First-principles data

According to DFT (r2SCAN), monoclinic Sr2AmRuO6 in P21/c has a Js of 0.25 T and a spin polarization P at the Fermi energy of 100 %.

At the r²SCAN+rVV10 level, monoclinic vanadium(IV) telluride (VTe2) in C2/m shows a Js of 0.20 T and a spin polarization P at the Fermi energy of 57 %.

According to DFT (r2SCAN), La4CoZn in P-1 has a Js of 0.032 T and a spin polarization P at the Fermi energy of 5 %.

According to DFT (r2SCAN), trigonal KNaPuF6 in P-31c has a Js of 0.28 T.

At the DFT (r2SCAN) level, cubic NbCrRuZn in F-43m shows a Js of 0.60 T and a spin polarization P at the Fermi energy of -30 %.

At the DFT (r2SCAN) level, tetragonal RhPd2 in I4/mmm shows a Js of 0.59 T and a spin polarization P at the Fermi energy of -56 %.

According to DFT (r2SCAN), Y2AgIn3 in Fmmm has a Js of 0.033 T and a spin polarization P at the Fermi energy of -2 %.

According to DFT (r2SCAN), Y2AgAl3 in Cm has a Js of 0.050 T and a spin polarization P at the Fermi energy of 26 %.

At the r²SCAN+rVV10 level, RbTcCl6 in R-3m shows a Js of 0.11 T and a spin polarization P at the Fermi energy of 100 %.

At the r²SCAN+rVV10 level, hexagonal Sr3Ca2Sb3 in P63/mcm shows a Js of 0.043 T.

At the r²SCAN+U level, MnTiV4O12 in C2 shows a Js of 0.33 T.

According to DFT (r2SCAN), trigonal ZnCrPuO6 in P-31c has a Js of 0.46 T.

According to DFT (r2SCAN), orthorhombic ScPuO3 in Pnma has a Js of 0.90 T.

At the DFT (r2SCAN) level, hexagonal Lu2Fe17 shows a Js of 1.95 T and a spin polarization P at the Fermi energy of -47 %. As measured, Lu2Fe17 (P63/mmc) has a saturation magnetisation of 1.6 T (Th2Ni17 type, 4.2 K).

According to r²SCAN+rVV10, monoclinic Rb2La2PaSe6 in C2/m has a Js of 0.030 T.

According to r²SCAN+rVV10, Rb2NpO2Cl4 in C2/m has a Js of 0.051 T.

At the DFT (r2SCAN) level, orthorhombic Fe4Ni3Pt in Pmma shows a Js of 1.72 T and a spin polarization P at the Fermi energy of -57 %.

According to r²SCAN+U, trigonal NiRhF6 in P312 has a Js of 0.38 T.

According to r²SCAN+U, rhombohedral MnPaF6 in R-3 has a Js of 0.46 T.

According to r²SCAN+rVV10, Ag3Bi3MnSe8 in R-3m has a Js of 0.10 T and a spin polarization P at the Fermi energy of 54 %.

According to DFT (r2SCAN), rhombohedral Fr3Os2O8 in R-3m has a Js of 0.12 T and a spin polarization P at the Fermi energy of 100 %.

At the DFT (r2SCAN) level, tetragonal YTi4Ir5 in P4/mmm shows a Js of 0.025 T and a spin polarization P at the Fermi energy of 3 %.

At the DFT (r2SCAN) level, Y4RuPd in C2/c shows a Js of 0.021 T and a spin polarization P at the Fermi energy of 6 %.

According to r²SCAN+U, triclinic Cu2NbV3(PO4)6 in P1 has a Js of 0.10 T.